Task: estimate the r2SCAN result for RbCuHfSe2S (Cmcm, no. 63).
Answer: mh* along a 0.26 m_0, mh* (∥ c) 0.88 m_0 and b-axis hole effective mass 10 m_0

Q: What does r²SCAN+U+rVV10 give for MnGe2Br6 (C2/m, no. 12)?
A: The effective mass of holes at 14° to the bc-plane normal is 0.72 m_0, the b-axis hole effective mass is 1.7 m_0 and the hole band mass in a direction inclined at 14° to [001] is 2.9 m_0.

Q: What does r²SCAN+rVV10 give for PbV2O6 (C2/m)?
A: The b-axis hole effective mass is 2.1 m_0 and the effective mass of holes at 26° to the ab-plane normal is 4.5 m_0.

Q: What does r²SCAN+U give for KCo3Fe(PO4)3 (Pnnm, no. 58)?
A: The mh* (∥ c) is 33 m_0.

Q: What does r²SCAN+rVV10 give for LuSeAt (Pmmn, no. 59)?
A: The mh* along a is 0.22 m_0, the b-axis hole effective mass is 0.90 m_0 and the mh* (∥ c) is 0.98 m_0.

Q: What does r²SCAN+rVV10 give for RbNa2TaSe4 (I-42m, no. 121)?
A: The hole effective mass mh* in the (001) plane is 1.8 m_0 and the mh* (∥ c) is 1.2 m_0.

Q: What does r²SCAN+rVV10 give for KSrTaS4 (P21/m)?
A: The b-axis hole effective mass is 0.54 m_0, the hole effective mass along [10−1] is 2.8 m_0 and the hole effective mass at 13° from [101] is 9.8 m_0.

Q: What does r²SCAN+rVV10 give for CaHBr (Cmcm)?
A: The mh* along a is 3.7 m_0, the mh* (∥ c) is 3.9 m_0 and the b-axis hole effective mass is 14 m_0.

Task: estimate the r²SCAN+rVV10 result for Cs3Ac2NpSe6 (C2/m, no. 12).
Answer: b-axis hole effective mass 5.0 m_0, effective mass of holes at 6° to the bc-plane normal 15 m_0 and hole band mass in a direction inclined at 6° to [001] 26 m_0

Q: What does r²SCAN+U give for TlCo(SO4)2 (C2/m, no. 12)?
A: The hole effective mass at 16° from [10−1] is 1.9 m_0, the b-axis hole effective mass is 4.4 m_0 and the hole effective mass at 16° from [101] is 9.4 m_0.

Task: estimate the r²SCAN+U result for Tl3ZnMn2F9 (P-3m1, no. 164).
Answer: hole effective mass mh* in the (001) plane 15 m_0

Task: estimate the r2SCAN result for Y2HfO5 (Cmcm, no. 63).
Answer: mh* (∥ c) 1.1 m_0, b-axis hole effective mass 4.0 m_0 and mh* along a 4.1 m_0

Task: estimate the r²SCAN+rVV10 result for CsPdScCl6 (P312, no. 149).
Answer: hole effective mass mh* in the (001) plane 8.8 m_0 and mh* (∥ c) 19 m_0

Q: What does r2SCAN give for CsRbPb2F6 (Amm2)?
A: The mh* along a is 0.71 m_0, the mh* (∥ c) is 0.91 m_0 and the b-axis hole effective mass is 0.93 m_0.

Q: What does r²SCAN+U+rVV10 give for TiOCl (Pmmn, no. 59)?
A: The mh* along a is 2.0 m_0, the b-axis hole effective mass is 6.6 m_0 and the mh* (∥ c) is 23 m_0.

Q: What does r²SCAN+U give for CaMg6NiO8 (P4/mmm)?
A: The hole effective mass mh* in the (001) plane is 3.9 m_0 and the mh* (∥ c) is 22 m_0.

Q: What does r²SCAN+U give for RbTl2MoF6 (P21/c, no. 14)?
A: The b-axis hole effective mass is 17 m_0, the effective mass of holes at 12° to the ab-plane normal is 32 m_0 and the valence-band hole effective mass at an angle of 12° to a is 48 m_0.

Task: estimate the r2SCAN result for Cs2Ti6O13 (C2/m, no. 12).
Answer: b-axis hole effective mass 1.8 m_0, valence-band hole effective mass at an angle of 15° to a 5.9 m_0 and effective mass of holes at 15° to the ab-plane normal 9.8 m_0

Task: estimate the r2SCAN result for Ca(HF2)F (Cmce, no. 64).
Answer: mh* along a 6.7 m_0, mh* (∥ c) 9.2 m_0 and b-axis hole effective mass 14 m_0

Task: estimate the r²SCAN+U result for RbW3Cl9 (P-3).
Answer: hole effective mass mh* in the (001) plane 7.1 m_0 and mh* (∥ c) 5.1 m_0

Q: What does r2SCAN give for BaAl2(P2O7)2 (P-1, no. 2)?
A: The hole effective mass at 17° from [1−10] is 2.6 m_0, the hole band mass in a direction inclined at 5° to [001] is 5.4 m_0 and the effective hole mass at 22 degrees from the direction perpendicular to the a–c plane is 18 m_0.

Q: What does r²SCAN+rVV10 give for C14H18Br2N2 (P1, no. 1)?
A: The hole effective mass at 7° from [110] is 7.8 m_0 and the valence-band hole effective mass at an angle of 19° to a is 30 m_0.

Q: What does r2SCAN give for CsKSnO3 (C2/c, no. 15)?
A: The mh* (∥ c) is 0.98 m_0, the hole effective mass perpendicular to the bc plane is 40 m_0 and the b-axis hole effective mass is 42 m_0.

Q: What does r²SCAN+rVV10 give for PNF2 (Cmc21, no. 36)?
A: The mh* (∥ c) is 1.1 m_0 and the b-axis hole effective mass is 9.4 m_0.